Simulation summary

According to r2SCAN+U fit to orders, RbMn2Cl5 in P6/mmm has a spin-wave bandwidth (total-energy mapping method) of 16 meV, a paramagnetic Curie temperature θ_p by total-energy mapping of magnetic orders of -191 K, a spin-wave velocity v_sw from exchange constants fitted to different magnetic orders of 7.1 km s⁻¹ and a MFA antiferromagnetic transition temperature T_N by energy-mapping analysis of 160 K.